Calculated properties

At the DFT-r2SCAN level, LAO (LaAlO3) [Imma] (+1.2% isotropic strain within the (001) plane) (remark: doubtful) shows a m_h* (harmonic average over directions) of 1.694 m₀. According to GLLB-SC, Zn2SSe [P-4m2] (+1.5% isotropic strain within the (110) plane) has a m_h* (harmonic average over directions) of 0.378 m₀.